Simulation summary

Compound	Symmetry	Method	Remark	Highest phonon wavenumber at q = 0 (without LO–TO splitting) [cm⁻¹]
Zn<sub>2</sub>BiSbO<sub>6</sub>	R-3	DFT-PBEsol	without LO-TO splitting	641